Task: estimate the TASK result for cubic NaAg₂AlF₆ (space group Fm3̄m, #225) (pressure: 4.5 GPa) (remark: doubtful).
Answer: harmonic mean of the directional hole effective masses 3.178 mₑ

Task: estimate the optB88-vdW result for Nb2In (space group I4/mmm).
Answer: density of states within about 0.2 eV of the Fermi energy 0.907 states/eV per atom and average Fermi velocity 3.287 10⁵ m/s

Task: estimate the MACE-MPA-0 (machine-learned potential) result for TiMoPt4 (space group Pmmm) (remark: without LO-TO splitting).
Answer: highest optical phonon frequency at Γ 223 cm^-1

Task: estimate the PBEsol result for monoclinic Zr₃Ta₅Si₈ (space group Pm, #6).
Answer: density of states within about 0.4 eV of the Fermi energy 0.475 states/eV per atom